We ran PBEsol+SOC on Ca3FeCu2O6 (C2/m) and found that its density of states within about 0.4 eV of the Fermi energy is 0.223 states/eV per atom, its highest spin moment of any atom is 2.684 μ_B and its largest single-atom μ_orb (magnitude) is 0.062 μ_B. We ran TASK on GeIn4STe6 (P-3m1) (on the lattice of GeAs4STe6) and found that its density of states within about 0.4 eV of the Fermi energy is 0.232 states/eV per atom. When Zr₆Ti₄MgAg (I4/mmm) is calculated with r²SCAN+rVV10, the density of states within about 0.4 eV of the Fermi energy is 1.074 states/eV per atom. When ordered Fe₂As₀.₅P₀.₅ (Imma) is calculated with vdW-DF2 (remark: not the ground state), the density of states within about 0.4 eV of the Fermi energy is 1.040 states/eV per atom, the spin polarisation in the vicinity of the Fermi level is -53.44 % and the highest spin moment of any atom is 2.515 μ_B. We ran DFT-LDA on Cu₃Sn (Pm3̄m) and found that its density of states within about 0.4 eV of the Fermi energy is 0.271 states/eV per atom. When TaNbSe (P4/nmm) is calculated with optB86b-vdW, the density of states within about 0.4 eV of the Fermi energy is 0.591 states/eV per atom. We ran GGA-PBEsol on Ba₂SrCa₃Mg₆ (C2/m) and found that its density of states within about 0.4 eV of the Fermi energy is 0.880 states/eV per atom, its shear modulus (VRH average) is 11.94 GPa, its Young's modulus (Voigt–Reuss–Hill average) is 30.15 GPa, its highest zone-center phonon frequency of the computed cell is 185.9 cm⁻¹, its BaCaMg₂–SrCaMg₂ mixing energy (P4/mmm endmembers as reference) is 0.797 meV atom⁻¹ and its ν_H is 0.263. When TiRhCu₂Al₈ (P422) is calculated with r²SCAN+D3(BJ)-ATM, the density of states within about 0.4 eV of the Fermi energy is 0.426 states/eV per atom. When Zr₂Zn (C2/m) (constrained to the Zr₂Au lattice) is calculated with r²SCAN, the density of states within about 0.4 eV of the Fermi energy is 0.838 states/eV per atom and the highest zone-center phonon frequency of the computed cell is 205.2 cm⁻¹. When PbNi2Sn2O7 (I4/mmm) is calculated with optPBE-vdW (remark: not the ground state), the density of states within about 0.4 eV of the Fermi energy is 0.108 states/eV per atom, the spin polarisation in the vicinity of the Fermi level is 0.59 % and the highest spin moment of any atom is 1.547 μ_B. When ordered LaCr₂Si₀.₅Ge₁.₅C (I4mm) is calculated with rev-vdW-DF2, the density of states within about 0.4 eV of the Fermi energy is 0.721 states/eV per atom, the spin polarisation in the vicinity of the Fermi level is 4.40 % and the highest spin moment of any atom is 1.247 μ_B. When Sn4As7N (R3) is calculated with r²SCAN, the density of states within about 0.4 eV of the Fermi energy is 0.305 states/eV per atom. We ran GGA-PBEsol on Cd2Sn4Se5Te (P3m1) (on the lattice of Pb2Sn4Se5Te) and found that its density of states within about 0.4 eV of the Fermi energy is 0.112 states/eV per atom. When Ir₃Ge (I4/mcm) is calculated with WC, the density of states within about 0.4 eV of the Fermi energy is 0.639 states/eV per atom. We ran HISS on Ta₃VPt₄ (I4/mmm) and found that its density of states within about 0.4 eV of the Fermi energy is 0.341 states/eV per atom, its highest zone-center phonon frequency of the computed cell is 250.8 cm⁻¹ and its VPt–TaPt mixing energy (P4/mmm endmembers as reference) is -29.43 meV atom⁻¹. When LaFe₂C₂ (Fmmm) is calculated with HSE, the density of states within about 0.4 eV of the Fermi energy is 0.321 states/eV per atom. We ran DFT-LDA on ordered SrRu₂GeAs₀.₅P₀.₅ (Amm2) and found that its density of states within about 0.4 eV of the Fermi energy is 0.455 states/eV per atom and its SrRu₂GeP–SrRu₂GeAs mixing energy (I4mm endmembers as reference) is -0.458 meV atom⁻¹. We ran HISS on WTiAl10 (P312) and found that its density of states within about 0.4 eV of the Fermi energy is 0.364 states/eV per atom. We ran HSE on SrAg₃Ga₂ (P6/mmm) and found that its density of states within about 0.4 eV of the Fermi energy is 0.369 states/eV per atom. When Sr₂Au₂InAg (P1) is calculated with r²SCAN, the density of states within about 0.4 eV of the Fermi energy is 0.504 states/eV per atom, the highest zone-center phonon frequency of the computed cell is 145.3 cm⁻¹ and the SrAuAg–SrAuIn mixing energy (C2/m endmembers as reference) is 17.41 meV atom⁻¹. We ran r²SCAN on NbAgCo3Ni (R3m) and found that its density of states within about 0.4 eV of the Fermi energy is 0.806 states/eV per atom, its spin polarisation in the vicinity of the Fermi level is -36.32 % and its highest spin moment of any atom is 1.658 μ_B. We ran GGA-PBEsol on ordered OsAl₀.₅In₀.₅O₄ (P1̄) and found that its density of states within about 0.4 eV of the Fermi energy is 0.517 states/eV per atom, its spin polarisation in the vicinity of the Fermi level is -5.00 %, its shear modulus (VRH average) is 97.98 GPa, its Young's modulus (Voigt–Reuss–Hill average) is 256.9 GPa, its highest zone-center phonon frequency of the computed cell is 758.8 cm⁻¹ and its highest spin moment of any atom is 0.531 μ_B. When AlB2-type titanium diboride is calculated with r²SCAN, the density of states within about 0.4 eV of the Fermi energy is 0.135 states/eV per atom, the ħω_p (directional average) is 3.711 eV, the bare in-plane plasma frequency ω_p,ab is 3.805 eV, the orientationally averaged ρλ figure of merit is 22.74 10⁻¹⁶ Ω m², the basal-plane ρλ is 20.87 10⁻¹⁶ Ω m² and the product of resistivity and electron mean free path along the c direction is 27.69 10⁻¹⁶ Ω m². When InPdCu₂Sn₈ (I4/mmm) is calculated with r²SCAN, the density of states within about 0.4 eV of the Fermi energy is 0.442 states/eV per atom.